Computed values

- m-zirconia, complex formed by the H interstitial and Ta incorporated on the Zr sublattice, charge -1, spin 1/2, about C1 symmetry, nucleus: O with 2 Zr at 2.03 to 2.16 Å and 1 Ta at 2.07 Å, 2.07 Å from the atom with the most spin: DD-PBE0 on HSE06 geometries isotropic ¹⁷O hyperfine coupling a 5.65 MHz, axial ¹⁷O hyperfine coupling b (A∥ = a + 2b) -2.30 MHz, quadrupole coupling eQVzz/h of ¹⁷O -1.19 MHz, net spin on the atom (in its Voronoi cell) 0.036 electrons
- m-hafnium oxide, complex formed by In incorporated on the Hf sublattice and F incorporated on the O sublattice, charge -1, spin 1/2, on the O site with 3 Hf at a mean 2.08 Å, about C1 symmetry, nucleus: O with 3 Hf at 2.11 to 2.20 Å and 1 In at 2.29 Å, 2.29 Å from the atom with the most spin: r2SCAN on HSE06 geometries (remark: this charge is never the stable one; in a test radical the isotropic part was over 25% off the all-electron value) isotropic ¹⁷O hyperfine coupling a -40.3 MHz, axial ¹⁷O hyperfine coupling b (A∥ = a + 2b) -2.64 MHz